Simulation summary

Ge4S2SeTe (Cc), I substituting for Te, 1 in 4 | rVV10 | substitutional energy 0.09 eV
PbLa3C (R-3m, #166), aluminum incorporated on the lead sublattice, substituted fraction x = 1/7 | DFT-HSE06 (remark: doubtful: it includes the strain energy of another functional's geometry) | substitutional energy 1.16 eV
infinite-layer CuSrO2, cerium incorporated on the strontium sublattice, substituted fraction x = 1/8 | r2SCAN+D3(BJ) (remark: doubtful) | substitutional energy -3.20 eV
Nb3S4 (P63/m, #176), fluorine incorporated on the sulfur sublattice (6-fold site), substituted fraction x = 1/16 | DFT-r2SCAN | substitutional energy -0.73 eV
hafnium lead carbide (P63/mmc, #194), nitrogen incorporated on the carbon sublattice, substituted fraction x = 1/8 | optB88-vdW (remark: doubtful: it includes the strain energy of another functional's geometry) | substitutional energy -1.16 eV
BiIn4Te3 (I4/mmm, #139), iodine incorporated on the tellurium sublattice (site 1 of 2), substituted fraction x = 1/12 | SevenNet-l3i5 (machine-learned potential) | substitutional energy -0.34 eV
BaSbAs2 (C2/m, #12), bismuth incorporated on the antimony sublattice, substituted fraction x = 1/8 | DFT-PBEsol | substitutional energy 0.22 eV
Ir3Cr (Pm-3m, #221), platinum incorporated on the iridium sublattice, substituted fraction x = 1/24 | BLYP (remark: doubtful: it includes the strain energy of another functional's geometry) | substitutional energy 0.04 eV
β-CuCNS (P63mc, #186), indium incorporated on the copper sublattice, substituted fraction x = 1/18 | AM05 (remark: doubtful: it includes the strain energy of another functional's geometry) | substitutional energy 0.68 eV
C14 Co2Ta (P63/mmc, #194), zirconium incorporated on the cobalt sublattice (site 1 of 2), substituted fraction x = 1/24 | DFT-r2SCAN | substitutional energy 1.07 eV
CoMg (Fd-3m, #227), copper incorporated on the cobalt sublattice (site 1 of 2), substituted fraction x = 1/12 | DFT (LDA) (remark: doubtful: it includes the strain energy of another functional's geometry) | substitutional energy 0.35 eV
Sr3AlO (Pm-3m), Cl substituting for O, 1 in 8 | DFT-PBEsol | substitutional energy 2.53 eV
Bi2PdZr6 (P31m, #157), cadmium incorporated on the bismuth sublattice, substituted fraction x = 1/6 | DFT-r2SCAN | substitutional energy 1.39 eV
WTaZr2C4 (P2/m, #10), molybdenum incorporated on the tantalum sublattice, substituted fraction x = 1/4 | DFT-r2SCAN | substitutional energy 1.58 eV
ordered BaAl2Si1.5Ge0.5 (C222, #21), antimony incorporated on the silicon sublattice (5-fold site), substituted fraction x = 1/9 | r2SCAN+SOC (remark: doubtful: it includes the strain energy of another functional's geometry) | substitutional energy -0.13 eV
2H delafossite silver aluminium oxide, sulfur incorporated on the oxygen sublattice, substituted fraction x = 1/16 | SCAN (remark: doubtful: it includes the strain energy of another functional's geometry) | substitutional energy 4.24 eV
GaTi2N (P63/mmc, #194), gold incorporated on the gallium sublattice, substituted fraction x = 1/8 | MS1 (remark: doubtful: it includes the strain energy of another functional's geometry) | substitutional energy 0.19 eV
FrRbCu2Te2 (Cm), Mn substituting for Cu (site 1 of 2), 1 in 12 | DFT-r2SCAN | substitutional energy 0.57 eV
PdTa (P4/nmm, #129), antimony incorporated on the tantalum sublattice, substituted fraction x = 1/16 | DFT-r2SCAN | substitutional energy 0.28 eV
GaTaOCl4, bromine incorporated on the chlorine sublattice in a sheet, substituted fraction x = 1/16 | DFT-PBEsol | substitutional energy 0.34 eV
ordered Hf0.5Zr0.5Al2 (F-43m, #216), tungsten incorporated on the zirconium sublattice, substituted fraction x = 1/4 | LAK (remark: doubtful: it includes the strain energy of another functional's geometry) | substitutional energy 2.31 eV
V3B2 (P4/mbm, #127), yttrium incorporated on the vanadium sublattice (12-fold site), substituted fraction x = 1/18 | DFT-PBEsol | substitutional energy 4.76 eV
Y4Ru3Rh (P4/mmm), Ag substituting for Ru (site 2 of 3), 1 in 12 | DFT-HSE06 | substitutional energy -0.31 eV
ordered GaSe0.25S0.75 (C2/m, #12), lead incorporated on the gallium sublattice (site 4 of 4), substituted fraction x = 1/24 | rVV10 | substitutional energy 1.84 eV